First-principles data

Compound, Symmetry, Case, Functional, Result
CaTiO2Te, P3m1, +4.5% shear strain between [0001] and [1-100], SevenNet-0 (machine-learned potential), lowest optical phonon at the zone centre (negative if imaginary) 21.77 cm⁻¹
SnO2, -, sheet, DFT (PBE), ionization energy 8.32 eV
W₃VS₈, P-6m2, -, PBE+D3(BJ), net magnetic moment 0.07 μB/atom
La2PtSnO6, R-3, -, DFT (PBEsol), volume 13.6 Å³/atom